First-principles data

Ti<sub>3</sub>Rh<sub>2</sub>NiGaAl<sub>2</sub> (Amm2), Ni<sub>Ti</sub>[0] (site 2 of 2), 27-site supercell / r2SCAN / mean outward displacement of first-shell atoms from the defect site: -0.048 Å / largest host-atom relaxation distance: 0.192 Å
Ba<sub>2</sub>CaMoO<sub>6</sub> (C2/m), V<sub>O</sub>[0] (5-fold site), 30-site supercell / PBEsol / mean outward displacement of first-shell atoms from the defect site: 0.114 Å / largest host-atom relaxation distance: 0.894 Å
TiTaMo2Al8 (Imm2), neutral Al vacancy (next to 8 Al, 2 Mo, 1 Ta and 1 Ti), 36-atom cell / r2SCAN / mean outward displacement of first-shell atoms from the defect site: -0.043 Å / largest host-atom relaxation distance: 0.224 Å
LaY<sub>4</sub>Se<sub>5</sub> (R-3m), V<sub>Y</sub>[0] (site 1 of 2), 30-site supercell / r2SCAN / mean outward displacement of first-shell atoms from the defect site: -0.008 Å / largest host-atom relaxation distance: 0.049 Å
Cd6ZnS2Se5 (R3m), neutral Cd vacancy (site 1 of 6), 42-atom cell / r2SCAN / mean outward displacement of first-shell atoms from the defect site: -0.231 Å / largest host-atom relaxation distance: 0.258 Å
Co<sub>2</sub>PtNi<sub>2</sub>Al<sub>3</sub> (Cmmm), V<sub>Al</sub>[0] (14-fold site), 32-site supercell / PBEsol / mean outward displacement of first-shell atoms from the defect site: -0.023 Å / largest host-atom relaxation distance: 0.057 Å
La<sub>3</sub>Ir<sub>3</sub>Ga<sub>2</sub> (P2<sub>1</sub>/m), Ga<sub>Ir</sub>[0] (8-fold site), 32-site supercell / r2SCAN / mean outward displacement of first-shell atoms from the defect site: 0.077 Å / largest host-atom relaxation distance: 0.168 Å
Sr2TiGaO6 (Fm-3m), neutral Sr vacancy, 30-atom cell / r2SCAN / mean outward displacement of first-shell atoms from the defect site: 0.052 Å / largest host-atom relaxation distance: 0.100 Å
CoPt<sub>2</sub>Al (P4/mmm), V<sub>Co</sub>[0], 32-site supercell / PBEsol / mean outward displacement of first-shell atoms from the defect site: -0.019 Å / largest host-atom relaxation distance: 0.025 Å
CaPd2Sn (Pmmn), neutral Pd-on-Sn antisite, 32-atom cell / r2SCAN / mean outward displacement of first-shell atoms from the defect site: -0.046 Å / largest host-atom relaxation distance: 0.171 Å
Ti<sub>5</sub>AuIn<sub>4</sub> (P4/mmm), V<sub>In</sub>[0] (site 1 of 2), 40-site supercell / r2SCAN / mean outward displacement of first-shell atoms from the defect site: -0.041 Å / largest host-atom relaxation distance: 0.081 Å
MgIn<sub>2</sub>Po<sub>4</sub> (I-4), V<sub>In</sub>[0] (site 2 of 2), 35-site supercell / r2SCAN / mean outward displacement of first-shell atoms from the defect site: -0.688 Å / largest host-atom relaxation distance: 0.886 Å